TiIn in P4/mmm, #123, +1.5% uniaxial strain along [100], other dimensions held
functional: PBEsol
mean distance to the nearest neighbour: 2.958 Å
shortest distance from In to its first shell of neighbours: 2.958 Å
longest distance from In to its first shell of neighbours: 3.002 Å

ordered Hf₀.₂₅Ti₀.₇₅O₂ in C222, #21, -3% biaxial strain in the (001) plane, other dimensions held
functional: PBEsol
mean distance to the nearest neighbour: 1.900 Å
shortest distance from Ti to its first shell of neighbours: 1.874 Å
longest distance from Ti to its first shell of neighbours: 2.017 Å

BiNb₂Ge₂Sb in P4mm, #99, +1.6% biaxial strain in the (100) plane, other dimensions held
functional: PBEsol
mean distance to the nearest neighbour: 2.778 Å
shortest distance from Ge to its first shell of neighbours: 2.664 Å
longest distance from Ge to its first shell of neighbours: 2.773 Å

FeZnO₂ in P-6m2, #187, on the lattice of MnZnO2
functional: PBEsol
mean distance to the nearest neighbour: 2.050 Å
mean distance from the Fe site to its 5 nearest neighbours: 2.104 Å

AgEuHfWO₆ in F-43m, #216, on the lattice of NaEuHfWO6
functional: PBEsol
mean distance to the nearest neighbour: 2.126 Å
mean distance from the Ag site to its 12 nearest neighbours: 2.824 Å

ScAlO₃ (scandium orthoaluminate) in Cm, #8, +2% biaxial strain in the (100) plane, other dimensions held
functional: PBE
mean distance to the nearest neighbour: 1.895 Å
shortest distance from O to its first shell of neighbours: 1.846 Å
longest distance from O to its first shell of neighbours: 2.219 Å

ZrMo2O8, sheet, +3.2% uniaxial strain in its plane, at right angles to a shortest lattice vector, other dimensions held
functional: PBEsol
mean distance to the nearest neighbour: 1.785 Å
height between the outermost atoms: 6.800 Å
shortest distance from Mo to its first shell of neighbours: 1.684 Å
longest distance from Mo to its first shell of neighbours: 1.805 Å

BiScSe2Te, sheet
functional: PBEsol
mean distance to the nearest neighbour: 2.754 Å
height between the outermost atoms: 6.953 Å
lattice constant a: 4.053 Å
lattice constant b: 7.114 Å
mean distance from the Sc site to its 6 nearest neighbours: 2.840 Å

Pt₅Ni₃ in Cmm2, #35, +2% biaxial strain in the (100) plane, other dimensions held
functional: PBE
mean distance to the nearest neighbour: 2.674 Å
shortest distance from Ni to its first shell of neighbours: 2.629 Å
longest distance from Ni to its first shell of neighbours: 2.906 Å

ordered CaZr₀.₅Ti₀.₅O₃ in Pmm2, #25, on the lattice of Pb2ZrTiO6
functional: PBEsol
mean distance to the nearest neighbour: 2.013 Å
mean distance from the Ca site to its 8 nearest neighbours: 2.651 Å

ordered Sn₀.₄Ge₀.₆Te in C2/m, #12, +1.2% shear strain between [100] and [010]
functional: PBE
mean distance to the nearest neighbour: 3.016 Å
shortest distance from Te to its first shell of neighbours: 2.986 Å
longest distance from Te to its first shell of neighbours: 3.191 Å

Ca₂Sn (dicalcium stannide) in P6₃/mmc, #194, on the lattice of Ca2Ge
functional: PBEsol
mean distance to the nearest neighbour: 3.082 Å
mean distance from the Sn site to its 3 nearest neighbours: 2.925 Å

NbVW₂Ge₄Si₄ in Pmmm, #47, +6.75% shear strain between [010] and [100]
functional: PBE
mean distance to the nearest neighbour: 2.645 Å
shortest distance from W to its first shell of neighbours: 2.651 Å
longest distance from W to its first shell of neighbours: 2.788 Å

ordered AlSeCl₀.₅Br₀.₅ in Pmm2, #25, +2.4% biaxial strain in the (001) plane, other dimensions held
functional: PBE+D3(BJ)
mean distance to the nearest neighbour: 2.481 Å
shortest distance from Al to its first shell of neighbours: 2.413 Å
longest distance from Al to its first shell of neighbours: 2.654 Å

CdSiAsCl in P3m1, on the lattice of CdSiSbCl
functional: rev-vdW-DF2
mean distance to the nearest neighbour: 2.562 Å
mean distance from the As site to its first shell of neighbours: 2.613 Å

Li2Mn3GaO8 in R-3m, +1.5% shear strain between [11-20] and [0001]
functional: r²SCAN
mean distance to the nearest neighbour: 1.920 Å
shortest distance from O to its first shell of neighbours: 1.908 Å
longest distance from O to its first shell of neighbours: 2.014 Å